First-principles data

With r2SCAN+rVV10, we obtain for Pd$_6$S (P$\bar{3}$1c, No. 163) a maximum plasma frequency over all directions of 3.56 eV and a difference between the maximum and minimum plasma frequencies of 0.44 eV.
With r2SCAN+rVV10, we obtain for NdPt$_2$Ge$_2$ (I4/mmm, No. 139) a maximum plasma frequency over all directions of 6.16 eV and a difference between the maximum and minimum plasma frequencies of 1.43 eV.